Computed values

Crystal & Space group & System & Method & Remark & Result \\
\hline
Cu4Ga3AlO8 & P2/m & Pb substituting for Cu (site 1 of 2), 1 in 8 & DFT-HSE06 & - & theoretical energy of the lowest unoccupied state relative to the highest occupied state 0.000 eV \\
OsGa$_2$ & Fddd & neutral missing Os atom, 36-atom cell & DD-RSH-CAM & - & theoretical energy of the lowest unoccupied state relative to the highest occupied state 0.108 eV \\
BaCuN & P4$_2$/mmc & neutral missing Ba atom, 24-atom cell & AM05 & - & theoretical energy of the lowest unoccupied state relative to the highest occupied state 0.000 eV \\
In$_8$PAs$_3$Sb$_4$ & Pm & neutral As on the In site (site 8 of 8), 32-atom cell & MS0 & - & theoretical energy of the lowest unoccupied state relative to the highest occupied state 0.000 eV \\
Fe$_3$Al$_2$Si$_3$ & P$\bar{1}$ & Sb substituting for Al (15-fold site), 1 in 8 & DFT-PBEsol & - & theoretical energy of the lowest unoccupied state relative to the highest occupied state 0.000 eV \\
Ga2Al2NP3 & P3m1 & C substituting for P (next to 1 Al and 3 Ga), 8.33% C & BLYP & - & theoretical energy of the lowest unoccupied state relative to the highest occupied state 0.000 eV \\
Mg$_2$VI$_6$ & P$\bar{1}$ & S substituting for I (next to 3 Mg), 1 in 24 & HSE06+D3(BJ) & - & theoretical energy of the lowest unoccupied state relative to the highest occupied state 1.228 eV; total magnetic moment per cell 11 μ_B; largest local magnetic moment (spin contribution) 2.792 μ_B \\
MoVTe$_4$ & P$\bar{3}$m1 & - & optPBE-vdW & - & theoretical energy of the lowest unoccupied state relative to the highest occupied state 0.000 eV \\
CdHg4Te5 & Cm & In substituting for Hg (site 2 of 2), 1 in 12 & DFT (LDA) & - & theoretical energy of the lowest unoccupied state relative to the highest occupied state 0.000 eV \\
ordered GeS$_{0.25}$Te$_{0.75}$ & Cm & I substituting for Te (site 1 of 4), 1 in 12 & DFT (LDA) & - & theoretical energy of the lowest unoccupied state relative to the highest occupied state 0.000 eV \\
chalcopyrite ZnGeSb$_2$ & - & neutral missing Zn atom, 32-atom cell & DFT-PBEsol & - & theoretical energy of the lowest unoccupied state relative to the highest occupied state 0.000 eV \\
Hg7STe6 & I-4m2 & neutral Hg vacancy (site 1 of 4), 28-atom cell & DFT (LDA) & - & theoretical energy of the lowest unoccupied state relative to the highest occupied state 0.000 eV \\
Ca$_6$Sn$_2$O & Fm$\bar{3}$m & - & DFT-PBEsol & - & theoretical energy of the lowest unoccupied state relative to the highest occupied state 0.129 eV \\
Y$_6$RuI$_{10}$ & P$\bar{1}$ & neutral missing Y atom (site 2 of 3), 34-atom cell & GW (G0W0@r²SCAN) & - & theoretical energy of the lowest unoccupied state relative to the highest occupied state 0.879 eV \\
Ga$_4$Al$_3$AsSb$_6$ & P1 & - & AM05 & - & theoretical energy of the lowest unoccupied state relative to the highest occupied state 0.000 eV \\
Hf$_2$Zr$_2$SSe$_7$ & P3m1 & As substituting for Se (site 2 of 7), 1 in 28 & TM & - & theoretical energy of the lowest unoccupied state relative to the highest occupied state 0.000 eV \\
In3Ga2Sb5 & Cm & Si substituting for Ga, 1 in 6 & DFT-PBEsol & - & theoretical energy of the lowest unoccupied state relative to the highest occupied state 0.000 eV \\
Pb$_7$SnS$_8$ & P4/mmm & As substituting for S (site 3 of 4), 1 in 16 & AM05 & - & theoretical energy of the lowest unoccupied state relative to the highest occupied state 0.000 eV \\
Pb$_4$AsI$_5$ & P$\bar{1}$ & neutral Pb on the I site (site 1 of 3), 30-atom cell & DFT-HSE06 & - & theoretical energy of the lowest unoccupied state relative to the highest occupied state 0.000 eV \\
VPO$_4$F & C2/c & - & DFT-HSE06 & - & theoretical energy of the lowest unoccupied state relative to the highest occupied state 2.834 eV; largest local magnetic moment (spin contribution) 0.995 μ_B \\
ScMoO$_4$F & C2/m & neutral native F interstitial, 28-atom cell & mBEEF & doubtful & theoretical energy of the lowest unoccupied state relative to the highest occupied state 0.143 eV \\
Cu$_2$ZnSnS$_4$ & P$\bar{4}$2c & - & DFT (LDA) & - & theoretical energy of the lowest unoccupied state relative to the highest occupied state 0.093 eV \\
Ba$_3$NiGe$_2$O$_8$ & P$\bar{3}$m1 & N substituting for O (5-fold site), 1 in 16 & DSH & - & theoretical energy of the lowest unoccupied state relative to the highest occupied state 2.735 eV; total magnetic moment per cell 5 μ_B; largest local magnetic moment (spin contribution) 1.865 μ_B \\
In$_2$GaAl$_5$N$_8$ & Cm & neutral native Ga interstitial, 32-atom cell & DFT-HSE06 & - & theoretical energy of the lowest unoccupied state relative to the highest occupied state 0.000 eV \\